| Formula | Symmetry | Functional | E_form [eV/atom] |
|---|---|---|---|
| Zr4Bi3AsSe4 | Cm | GGA-PBEsol | -0.9 |
| Br2 Cs1 F1 Sn1 | P2₁/m, No. 11 | DFT-LDA | -2.0 |
| C1 Hf2 N3 Ti2 | Imm2, No. 44 | RPA@r2SCAN | -1.6 |
| C1 N4 Nb4 W1 | P6̄m2, No. 187 | HSE | -0.9 |